Simulation summary

When Ti_In point defect close to the interface of amorphous HfO₂ on amorphous In₂O₃ (z = 3.0 Å into amorphous In₂O₃, with z = 0 at interface 1) is calculated with HISS (remark: one site in one model; the same calculation in HSE06 missed its lab check), the ε(+3/+1) − E_VBM, a-In₂O₃ is 1.91 eV.
We ran rev-vdW-DF2//r2SCAN+rVV10 on the reaction MoCl5 → MoCl4* + Cl* at a full inhibitor layer of acetic acid (bound by AcOH → C2H3O2* + ½ H2; 7.4 per nm²) on clean W(110) surface (slab cell with a surface area of 1.48 nm²) (remark: not checked against measurements; from a constrained structure, not a true saddle; the inhibitors move aside, over an unknown barrier) and found that its TS energy relative to separated reactants is 2.79 eV and its E_TS(inhibited) − E_TS(uninhibited), each at its best site is 8.92 eV.
We ran r2SCAN ΔSCF on r2SCAN+rVV10 geometries on a Si atom (in H2ISi; bonded to 2 H and I, and to Ge of the surface) of reacted SiH2I2 (split into H2ISi (on Ge) and I (on Ge)) on Ge(100)-p(2×2) (clean, buckled dimers) (coverage 0.78 × 10¹⁴ cm⁻²) (remark: not checked against measurements; other products may be lower; less sure, as electrons probably drifted into a level that the hole pulls down) and found that its Si 2p3/2 CLS (reference: Si bonded to 2 H and 2 I in SiH₂I₂ gas) is -2.41 eV and its electronic relaxation component of the Si 2p3/2 core-electron binding energy (CEBE) shift from Si coordinated by 2 H and 2 I in gas-phase SiH₂I₂ is -2.14 eV.
We ran r2SCAN on HSE06 geometries on the (V_Ge–Fᵢ) defect complex in zinc-blende SiGe (space group F4̄3m) (an ordered alloy, charge -2, spin 1/2, about Cs symmetry, nucleus: Ge with 3 Si at 2.39 to 2.45 Å, with the most spin, mean of 2 alike) and found that its atomic spin population (Voronoi partitioning) is 0.205 electrons.
We ran PBEsol + Boltzmann transport with a constant mean free path on Y4Co3Ga16 (space group P4/mmm) (r2SCAN structure) (remark: not checked against measurements) and found that its transverse ordinary magnetoresistance Δρ/ρ_0 (three-axis mean, B × mean free path = 100 T·nm) is 2.4 %, its transverse ordinary magnetoresistance Δρ/ρ_0 (three-axis mean, B × mean free path = 1000 T·nm) is 76 %, its longitudinal orbital magnetoresistance Δρ/ρ at Bℓ = 100 T nm, averaged over three axes is 1.5 % and its longitudinal orbital magnetoresistance Δρ/ρ at Bℓ = 1000 T nm, averaged over three axes is 24 %.
When an interstitial O₂ molecule in 2:1:2 amorphous In-Ga-Zn oxide (ratio In:Ga:Zn) (site next to a void, relaxing at q = 0 to triplet O₂ with one O–Zn bond of 2.32 Å and no metal bond on the other O) is calculated with DFT-r2SCAN (remark: a learned potential made the glass; not checked against measurements, and a related check on crystals missed; one site in one model; includes a lasting rearrangement of the glass), the effective two-electron correlation energy (U_eff) is 0.22 eV.
When the (V_O–Hᵢ) defect complex in ZrHfO₄ (space group Pc) (polar orthorhombic phase, Hf and Zr in alternate (001) planes, charge -2, at a 3-fold site of O, C1 symmetry, local vibrational mode: the highest of 2) is calculated with DFT-r2SCAN, the fraction of the mode's kinetic energy localized on the defect's H atom is 0.99.
We ran transition-state theory on rev-vdW-DF2//r2SCAN+rVV10 on the reaction MoOCl4 → MoOCl3* + Cl* at a full inhibitor layer of ethanol (bound by EtOH → C2H5O* + ½ H2; 6.7 per nm²) on bare TiN(100) (1.78 nm² cell, gas at 10 Pa) (remark: not checked against measurements; a product has no bond to the surface, and might desorb; each molecule is taken to wait as the bound ion; with estimated vibrations) and found that its decadic logarithm of the reverse reaction rate constant, k in s⁻¹, at 400 °C is 7.9.
When the gas-phase dissociation ScCl2(OMe) → ScCl(OMe) + Cl is calculated with PBE0-D3(BJ)//ωB97X-D3(BJ) (remark: not checked against measurements), the BDE at 0 K is 5.19 eV.
We ran ωB97M-V/SMD//B3LYP-D4 with no outer waters on [Co(C₆H₅N₃)(H₂O)₅]³⁺(aq) (octahedral, singlet, ligand bound by 1 ring N, protonated at ring N; ligand, in any protonation state: benzotriazole) and found that its WBI(Co–N_ring) is 0.47, its smallest Co–O(water) Wiberg bond index (WBI) is 0.31 and its largest Co–O(water) Wiberg bond index is 0.36.
When Ta(HF)(NH)F* on the N-terminated ε-TaN(101̄1) surface is calculated with rev-vdW-DF2, the shortest adsorbate-to-substrate Ta–N bond distance is 1.97 Å, the minimum Ta-Ta bond length between adsorbate and surface is 2.78 Å, the shortest adsorbate-to-substrate N–Ta bond distance is 2.19 Å, the longest intra-adsorbate Ta-F bond length is 2.43 Å, the F–H bond length in the adsorbate is 1.03 Å and the Ta–N bond length in the adsorbate is 2.03 Å.
We ran r2SCAN+rVV10 on m-phase HfO₂ (P21/c) containing aluminum at 6.25% and tantalum at 6.25% of all cations (fully relaxed Hf₂₈Al₂Ta₂O₆₄ supercell, one special quasi-random structure) and found that its Born effective charge Z* of Al (average) is 3.48 e, its Born effective charge Z* of Hf (average) is 5.13 e, its Born effective charge Z* of Ta (average) is 6.21 e and its Born effective charge Z* of O (average) is -2.55 e.
We ran transition-state theory on r2SCAN+rVV10 on benzaldehyde adsorbed on non-crystalline HfO₂ with 6.7 surface OH groups per square nanometer (1.19 nm² slab cell, gas phase at 10 Pa) (remark: not checked against measurements; one patch of a glass that a learned potential made) and found that its base-10 logarithm of the equilibrium fractional coverage of the intact adsorbate at 250 °C, without reactions is -1.4.
When an O atom (bonded to 1 In, 1 Ga and 2 Zn; 2.93 Å from the defect) at an O vacancy holding one H (charge +1; as H on metal; the missing O was bonded to 1 Ga and 2 Zn; nearest metals Ga at 1.9 Å, Zn at 2.0 Å, Zn at 2.8 Å, Zn at 3.0 Å and Zn at 3.3 Å) in amorphous indium gallium zinc oxide with an atomic ratio of In:Ga:Zn = 2:1:1 is calculated with DFT-r2SCAN (remark: such values missed their lab check; a learned potential made the glass), the C_Q(¹⁷O) is 1.85 MHz and the quadrupole asymmetry parameter η is 0.66.
We ran HISS on oxygen interstitial defect in amorphous In-Ga-Zn oxide of metal composition In:Ga:Zn = 2:1:3 (at a site where it rests at charge 0 as a peroxide ion, with O bonded to Zn at 1.95 Å, Zn at 1.97 Å, Zn at 2.43 Å, and O bonded to Zn at 1.95 Å, In at 2.22 Å) (remark: a learned potential made the glass; not checked against measurements, and a related check on crystals missed; one site in one model) and found that its (0/-2) thermodynamic transition level below the conduction band edge is 0.96 eV and its (0/-2) thermodynamic transition level above the valence band edge is 2.19 eV.
When the aqueous conversion of [In(C7H6N2)(H2O)5]³⁺ (octahedral, singlet, ligand bound by 1 ring N, protonated at ring N) to [In(C7H6N2)(H2O)6]³⁺ (pentagonal bipyramidal, singlet, ligand bound by 1 ring N, protonated at ring N) (balanced by liquid water; ligand, in any protonation state: benzimidazole) is calculated with LC-ωPBE-D3(BJ)/SMD//B3LYP-D4 with no outer waters (remark: not checked against measurements), the standard free energy change ΔG° at 25 °C is 29.1 kJ mol⁻¹.
We ran HSE06 (relaxed in HSE06) on amorphous Ga₂O₃ containing an F_i defect (averaged across sites, E_F at the CBM, relative to half the F₂ energy) (remark: a learned potential made the glass; not checked against measurements) and found that its E^f (q = -1) is -3.68 eV.
We ran optB88-vdW//rev-vdW-DF2 on the reaction O2* → 2 O* on Ni(111) (remark: not checked against measurements) and found that its reaction energy at infinite separation of the adsorbed species is -3.27 eV.
We ran PBEsol at r2SCAN's lattice on interstitial C in 4H-SiC (space group P63mc) (4H polytype, charge 0, Cs symmetry) (remark: the ground state's spin is unsure) and found that its bond length r(C–C) in the defect center is 1.357 Å.
When the gas-phase InCl₃ + Zn(C₂H₅)₂ ligand-exchange product complex before dissociation into In(C₂H₅)Cl₂ and Zn(C₂H₅)Cl (S = 0) is calculated with ωB97X-D3(BJ), the relative entropy at 298 K and 1 bar (vs. separated reactants) is -156.6 J/(mol K), the Cl···Zn separation in the additional bonding contact between the reactants is 2.34 Å, the Mayer bond order of the additional Cl–Zn bond between the two reactants is 0.55 and the Hirshfeld fragment charge (first reactant) is -0.17 e.
We ran DFT (LDA) on monoclinic (P21/c) ZrO2 with Ti on 6.25% of the cation sites (clamped to the polar phase's (001) plane at +3% biaxial strain, in its own lowest orientation, one quasi-random Zr30Ti2O64 cell) (remark: not checked against measurements) and found that its shortest pseudocubic lattice parameter is 5.048 Å, its b_pc (a_pc ≤ b_pc ≤ c_pc) is 5.145 Å and its longest pseudocubic lattice parameter is 5.357 Å.
We ran r2SCAN molecular dynamics on the recoil ejection of Cl from the surface of chlorine-modified silicon (100) (starting surface: clean, p(2×2) asymmetric dimers, amount added: 5.1 atoms/nm²) (T = 0 K, cell area A = 1.18 nm², E_recoil = 5.105 eV, outward and ⊥ surface, outermost Cl bound to 1 surface Si, single trajectory) and found that its restoring force on the chlorine atom at t = 10.13 fs is 2.71 eV/Å, its restoring force on the chlorine atom at t = 22.49 fs is 2.38 eV/Å, its restoring force on the chlorine atom at t = 37.92 fs is 1.85 eV/Å, its restoring force on the chlorine atom at t = 58.24 fs is 1.00 eV/Å, its restoring force on the chlorine atom at t = 82.09 fs is 0.47 eV/Å and its restoring force on the chlorine atom at t = 113.89 fs is 0.23 eV/Å.
When MoO₂Cl₂ on unpassivated In₀.₅Ga₀.₅As(110) (non-dissociative adsorption, θ = 0.69 nm⁻²) is calculated with r2SCAN+rVV10 (remark: the alloy is an ordered stand-in), the shortest Cl(adsorbate)-In(surface) bond length is 2.77 Å, the shortest Mo(adsorbate)-As(surface) bond length is 2.72 Å, the shortest O(adsorbate)-Ga(surface) bond length is 2.06 Å, the largest-magnitude change in Mo-Cl bond length on adsorption (signed) is 0.228 Å and the largest-magnitude change in Mo-O bond length on adsorption (signed) is 0.064 Å.
When the reaction Hf(N(CH3)2)2N* → Hf(N(CH3)2)N* + N(CH3)2* on Hf/N-terminated HfN(100) is calculated with harmonic transition-state theory on RPBE//rev-vdW-DF2 (remark: the saddle has no imaginary mode on a rigid slab; the program warned about an electronic state), the log10 of the forward rate constant in s⁻¹ at 200 °C is -1.8, the log10 of the forward rate constant in s⁻¹ at 300 °C is 0.8 and the log10 of the forward rate constant in s⁻¹ at 400 °C is 2.6.
We ran TASK on r2SCAN geometries on 4H-SiC (space group P6₃mc) in which Sn replaces 2.08% of the Si atoms (1.0×10²¹ cm⁻³) (dopants: neutral and periodic, site: hexagonal, neighbors: 4 C, lattice: undoped r2SCAN, site symmetry: 3m, SOC: off) (remark: not checked against measurements; another form is close in energy, and other methods may prefer it) and found that its number of mobile carriers per dopant in the bands of the host is 0.00.
When the reaction O-Ru(C5H5)* + N2H4 → O-Ru(NHNH2)* + CpH (co-reactant's ligand exchange; following O-H* + RuCp2 → O-Ru(C5H5)* + CpH; the grafted Ru is bonded to one O and one OH of the surface) on alpha-cristobalite SiO₂ (101) surface, single silanol coverage 4.9 /nm² (lateral cell area of 1.63 nm²) is calculated with HSE06-D3(BJ)//r2SCAN+rVV10 (remark: r2SCAN+rVV10 missed its lab check on barriers; a spin crossing wasn't calculated), the E_a (relative to the adsorbed state) is 1.52 eV, the transition state energy with respect to the isolated reactants is -0.04 eV, the reverse barrier relative to an intermediate state is 0.52 eV and the energetic span δE, max(E_j − E_i) with state j after state i, desorption included is 4.01 eV.
We ran DFT-PBEsol on Gd-doped wurtzite GaN with Gd on 16.7% of cation sites (zero stress, single Ga₄₀Gd₈N₄₈ SQS, homogeneous polarization switching via the nonpolar h-BN-like phase) (remark: not checked against measurements) and found that its barrier height for polarization switching is 347.2 meV per formula unit and its total energy change on polarization reversal with the dopant configuration frozen is 3.6 meV per formula unit.
We ran HSE06 on r2SCAN+rVV10 geometries on wurtzite AlN with Zn on 4.17% of the cation sites and V on 2.08% of the cation sites (stress-free, one quasi-random Al45Zn2VN48 cell, uniform polarization reversal through the layered hexagonal structure) (remark: not checked against measurements) and found that its barrier height for polarization switching is 212.9 meV per formula unit.
When the aqueous cleavage of the Si-O bond of Si(OH)3-OH by HF2⁻ (3 further explicit waters, etchant at 1 mol/L, associative path) is calculated with ωB97M-V/C-PCM//B3LYP-D4 (remark: this method missed its lab check), the free energy of activation ΔG_act (25 °C, max. rise from reactants or any prior minimum) is 52.0 kJ mol⁻¹ and the lg(k/s⁻¹) per bond from Eyring theory at 25 °C and c(etchant) = 1 mol/L is 3.7.
We ran PBE0-D3(BJ)//ωB97X-D3(BJ) on gaseous AlMe2(PH3) (name: dimethyl(phosphine)aluminium) (remark: not checked against measurements) and found that its vertical IE is 6.08 eV, its adiabatic ionization potential is 5.32 eV, its vertical electron affinity is 0.18 eV, its EA_adiab is 0.53 eV and its vertical photodetachment energy of the anion is 0.81 eV.
We ran ωB97M-V//ωB97X-D3(BJ) on the gas-phase dissociative electron attachment e⁻ + SiEt(NMe2) → Si(NMe2)⁻ + C2H5 (remark: not checked against measurements; a ground state's spin is unsure) and found that its 0 K thermochemical limit for the reaction is 2.88 eV.
When parallel-stacked bilayer GaSe switched from AbbA BccB to AbbA CaaC by interlayer sliding (stacking sequence read from the bottom up, capital letters denote anions) is calculated with rev-vdW-DF2 (remark: not checked against measurements; sensitive to the choice of valence shells), the shear domain wall energy (Frenkel-Kontorova model) is 0.660 eV/nm, the line energy of a tensile domain wall in the Frenkel-Kontorova model is 1.060 eV/nm and the Frenkel–Kontorova soliton width for a tensile wall is 6.81 nm.